{"formula": "Au2LaGe", "sg": "P6_3/mmc, hexagonal", "xc": "DFT (r2SCAN)", "principal component of the electric field gradient at the lanthanum site [×10²¹ V/m²]": -0.62, "EFG asymmetry parameter η at the La site": 0.00, "size of the La NMR quadrupolar coupling C_Q [MHz]": 3.10, "highest nuclear quadrupole resonance frequency of lanthanum [MHz]": 0.665, "principal component of the electric field gradient at the germanium site [×10²¹ V/m²]": -7.96, "EFG asymmetry parameter η at the Ge site": 0.00}
{"formula": "Ga2Zn2MgBa", "sg": "P-3m1, trigonal", "xc": "DFT (r2SCAN)", "principal component of the electric field gradient at the gallium site [×10²¹ V/m²]": 6.54, "EFG asymmetry parameter η at the Ga site": 0.00, "size of the Ga NMR quadrupolar coupling C_Q [MHz]": 27.0, "highest nuclear quadrupole resonance frequency of gallium [MHz]": 13.5}
{"formula": "Sc8As3NS3", "sg": "R-3m, rhombohedral", "xc": "DFT (r2SCAN)", "principal component of the electric field gradient at the arsenic site [×10²¹ V/m²]": -1.71, "EFG asymmetry parameter η at the As site": 0.77, "size of the As NMR quadrupolar coupling C_Q [MHz]": 12.8, "highest nuclear quadrupole resonance frequency of arsenic [MHz]": 7.03, "principal component of the electric field gradient at the nitrogen site [×10²¹ V/m²]": -0.29, "EFG asymmetry parameter η at the N site": 0.00}
{"formula": "Tm2Na2B2TeO10", "sg": "P2_1/c, monoclinic", "xc": "DFT (r2SCAN)", "principal component of the electric field gradient at the sodium site [×10²¹ V/m²]": -1.03, "EFG asymmetry parameter η at the Na site": 0.27, "size of the Na NMR quadrupolar coupling C_Q [MHz]": 2.59, "highest nuclear quadrupole resonance frequency of sodium [MHz]": 1.31, "principal component of the electric field gradient at the boron site [×10²¹ V/m²]": 2.69, "EFG asymmetry parameter η at the B site": 0.42}
{"formula": "Ba3OsN3", "sg": "P63/m", "xc": "DFT (r2SCAN)", "principal component of the electric field gradient at the barium site [×10²¹ V/m²]": 13.4, "EFG asymmetry parameter η at the Ba site": 0.20, "size of the Ba NMR quadrupolar coupling C_Q [MHz]": 76.2, "highest nuclear quadrupole resonance frequency of barium [MHz]": 38.4, "principal component of the electric field gradient at the nitrogen site [×10²¹ V/m²]": -1.16, "EFG asymmetry parameter η at the N site": 0.41}
{"formula": "Eu2TeF2", "sg": "I4/mmm, tetragonal", "xc": "DFT (r2SCAN)", "principal component of the electric field gradient at the fluorine site [×10²¹ V/m²]": 0.51, "EFG asymmetry parameter η at the F site": 0.00}
{"formula": "Ga4InCu3Sr2", "sg": "P-4m2, tetragonal", "xc": "DFT (r2SCAN)", "principal component of the electric field gradient at the strontium site [×10²¹ V/m²]": 2.65, "EFG asymmetry parameter η at the Sr site": 0.44, "size of the Sr NMR quadrupolar coupling C_Q [MHz]": 19.6, "highest nuclear quadrupole resonance frequency of strontium [MHz]": 3.21, "principal component of the electric field gradient at the indium site [×10²¹ V/m²]": -5.06, "EFG asymmetry parameter η at the In site": 0.00}
{"formula": "Sc2ZrCu", "sg": "P4/mmm", "xc": "DFT (r2SCAN)", "principal component of the electric field gradient at the scandium site [×10²¹ V/m²]": -0.87, "EFG asymmetry parameter η at the Sc site": 0.00, "size of the Sc NMR quadrupolar coupling C_Q [MHz]": 4.64, "highest nuclear quadrupole resonance frequency of scandium [MHz]": 0.995, "principal component of the electric field gradient at the zirconium site [×10²¹ V/m²]": -1.32, "EFG asymmetry parameter η at the Zr site": 0.00}
{"formula": "AlNiLaN", "sg": "P4/nmm, tetragonal", "xc": "DFT (r2SCAN)", "principal component of the electric field gradient at the lanthanum site [×10²¹ V/m²]": 0.69, "EFG asymmetry parameter η at the La site": 0.00, "size of the La NMR quadrupolar coupling C_Q [MHz]": 3.44, "highest nuclear quadrupole resonance frequency of lanthanum [MHz]": 0.738, "principal component of the electric field gradient at the nickel site [×10²¹ V/m²]": -0.35, "EFG asymmetry parameter η at the Ni site": 0.00}
{"formula": "Hg3Ca4Sb", "sg": "I4/mmm, tetragonal", "xc": "DFT (r2SCAN)", "principal component of the electric field gradient at the calcium site [×10²¹ V/m²]": 0.17, "EFG asymmetry parameter η at the Ca site": 0.80, "size of the Ca NMR quadrupolar coupling C_Q [MHz]": 0.165, "highest nuclear quadrupole resonance frequency of calcium [MHz]": 0.033, "principal component of the electric field gradient at the antimony site [×10²¹ V/m²]": -4.32, "EFG asymmetry parameter η at the Sb site": 0.00}
{"formula": "Sr2SiN2", "sg": "Cmce, orthorhombic", "xc": "DFT (r2SCAN)", "principal component of the electric field gradient at the silicon site [×10²¹ V/m²]": 7.97, "EFG asymmetry parameter η at the Si site": 0.31}
{"formula": "CsICl2", "sg": "R-3m", "xc": "r²SCAN+rVV10", "principal component of the electric field gradient at the cesium site [×10²¹ V/m²]": 10.0, "EFG asymmetry parameter η at the Cs site": 0.00, "size of the Cs NMR quadrupolar coupling C_Q [MHz]": 0.832, "highest nuclear quadrupole resonance frequency of cesium [MHz]": 0.178, "principal component of the electric field gradient at the iodine site [×10²¹ V/m²]": 180, "EFG asymmetry parameter η at the I site": 0.00}
{"formula": "MnCu2SbO4", "sg": "P-3m1, trigonal", "xc": "r²SCAN+U", "principal component of the electric field gradient at the copper site [×10²¹ V/m²]": -8.63, "EFG asymmetry parameter η at the Cu site": 0.00, "size of the Cu NMR quadrupolar coupling C_Q [MHz]": 45.9, "highest nuclear quadrupole resonance frequency of copper [MHz]": 23.0, "principal component of the electric field gradient at the manganese site [×10²¹ V/m²]": 4.18, "EFG asymmetry parameter η at the Mn site": 0.00}
{"formula": "Bi2MgCaCs2", "sg": "P-4m2, tetragonal", "xc": "r²SCAN+rVV10", "principal component of the electric field gradient at the bismuth site [×10²¹ V/m²]": -40.5, "EFG asymmetry parameter η at the Bi site": 0.61, "size of the Bi NMR quadrupolar coupling C_Q [MHz]": 413, "highest nuclear quadrupole resonance frequency of bismuth [MHz]": 66.7}
{"formula": "Cs2TeAt6", "sg": "Fm-3m, cubic", "xc": "r²SCAN+rVV10", "principal component of the electric field gradient at the cesium site [×10²¹ V/m²]": 0.00, "principal component of the electric field gradient at the tellurium site [×10²¹ V/m²]": 0.00, "principal component of the electric field gradient at the astatine site [×10²¹ V/m²]": 138, "EFG asymmetry parameter η at the At site": 0.00}
{"formula": "SnInAu2", "sg": "Pmmn, orthorhombic", "xc": "DFT (r2SCAN)", "principal component of the electric field gradient at the indium site [×10²¹ V/m²]": 2.58, "EFG asymmetry parameter η at the In site": 0.56, "size of the In NMR quadrupolar coupling C_Q [MHz]": 48.1, "highest nuclear quadrupole resonance frequency of indium [MHz]": 7.81, "principal component of the electric field gradient at the tin site [×10²¹ V/m²]": 1.54, "EFG asymmetry parameter η at the Sn site": 0.84}